Calculated properties

Compound, Symmetry, System, Theory, Result
Ba3N, P63/mcm, "+1% uniaxial strain along [0001], other dimensions held", PBE+D3, electronic density of states near the Fermi level (within about 0.2 eV) 0.718 states/eV per atom; strain energy 0.786 meV/atom; uniaxial tensile stress (negative in compression) 0.516 GPa
CoNiSi2Sb2, R3m, -, LDA, electronic density of states near the Fermi level (within about 0.2 eV) 0.458 states/eV per atom
CrMnSe2, No. 44, -, LDA, electronic density of states near the Fermi level (within about 0.2 eV) 0.677 states/eV per atom; spin polarisation in the vicinity of the Fermi level 6.17 %; largest local magnetic moment (spin contribution) 3.693 Bohr magnetons
MgHf2Nb, No. 25, -, PBE, electronic density of states near the Fermi level (within about 0.2 eV) 1.030 states/eV per atom; average electron speed at the Fermi level 2.150 10⁵ m/s
ZrN (zirconium nitride), No. 225, at 10 GPa, PBEsol, electronic density of states near the Fermi level (within about 0.2 eV) 0.313 states/eV per atom; average electron speed at the Fermi level 10.69 10⁵ m/s
HgCuAs, No. 129, at 1.5 GPa, PBEsol, electronic density of states near the Fermi level (within about 0.2 eV) 0.327 states/eV per atom
FeB-type titanium monosilicide, No. 62, under biaxial strain of +3% in the (010) plane, SCAN, electronic density of states near the Fermi level (within about 0.2 eV) 0.330 states/eV per atom
Au3Ag3Sb2, Pmm2, -, PBE, electronic density of states near the Fermi level (within about 0.2 eV) 0.342 states/eV per atom